First-principles data

Task: estimate the r2SCAN+rVV10 result for Ta substituting for Ti (next to 8 Ga and 4 Ti) in Ti3Ga5 [Pmmm] (1 in 12).
Answer: DOS near EF (about ±0.4 eV) 0.436 states/eV per atom

Task: estimate the PET-MAD-S 1.6 (machine-learned potential) result for Cl at the S position (Cl_S) (site 2 of 4) in a sheet of Hf4 S8 Te2 Zr1 (1 out of 24).
Answer: substitution energy -0.64 eV

Task: estimate the HSE06 result for Ge2 Hf1 O8 Sn1 [Cmmm].
Answer: theoretical bandgap energy 3.74 eV

Q: What does HISS give for a neutral Co monovacancy (V_Co) in inverse Heusler Fe₂CoSi (32 atoms per supercell) (remark: doubtful: the run may have ended in a false, metastable or unconverged electronic or spin state)?
A: The DOS near EF (about ±0.4 eV) is 0.289 states/eV per atom, the spin polarisation of the electronic states near the Fermi level is -23.69 %, the total spin moment ms of the cell is 52.78 Bohr magnetons and the largest local spin magnetic moment μ_spin is 3.093 Bohr magnetons.

Task: estimate the r2SCAN result for neutral H in an interstitial position (Hᵢ) in O6 Pb1 Sn1 Ti2 [Amm2] (30 atoms per supercell) (remark: doubtful).
Answer: total spin moment ms of the cell 0.013 Bohr magnetons and largest local spin magnetic moment μ_spin 0.073 Bohr magnetons

Task: estimate the HSE06 result for a (112̄0)-oriented film of Cd1 In1 Sb1 Se1 (~9 Å thick, indexed on the ordered crystal's axes, outermost Sb replaced by P).
Answer: E_vac − E_VBM 5.74 eV

Task: estimate the PBEsol result for Al3 As3 Ga1 Sb1 [R3m].
Answer: electron effective mass 0.09 m_0

Q: What does SOGGA give for Co8 Ni2 Pt1 [C2/m]?
A: The magnetic moment per atom is 1.38 μB per atom.

Q: What does HSE12s give for the (11-20) surface of SrZrPI [R3m] (6.0 Å film) (remark: doubtful: this k-mesh is coarse for a metal)?
A: The electron work function is 2.35 eV.

Task: estimate the HSE06 result for Cd at the W position (Cd_W) in ε-W₂C (1 out of 18).
Answer: DOS near EF (about ±0.4 eV) 0.372 states/eV per atom

Task: estimate the SOGGA result for F6 Rb1 Ru1 [R3̄m].
Answer: magnetic moment per atom 0.38 μB per atom

Q: What does rMS-RPBEl give for the (100) face of Ag1 Mg1 Zr1 [P4/nmm] (11.5 Å thick) (remark: doubtful: it includes the strain energy of another functional's geometry)?
A: The E_surf is 1.33 J/m^2.